Simulation summary

RPBE on rescaled r2SCAN geometries run on cubic W (wolfram) (space group #229), freestanding [100]-oriented nanowire, 0.44 nm in diameter,, 3-atom cell, competing spin state with max. moment magnitude 0.11 μ_B and Σm_i = 0.32 μ_B finished: energy per 3-atom cell above the magnetic state with local moments of up to 0.14 μB totaling 0.26 μB = -0.001 eV